{"formula": "unsupported 6-cation-layer slab model of the rutile (P42/mnm) SnO2 (110) surface", "case": "p(2×1), clean surfaces, 2 Ga on Sn sites plus 1 O vacancy per 43 Å², dopants one cation layer below the surface", "xc": "one-shot HSE06 on r2SCAN+rVV10 orbitals and geometries", "remark": "the same calculation in r2SCAN+rVV10 missed its lab check", "segregation energy from the film's middle (negative if favorable) [eV per Ga]": 0.044}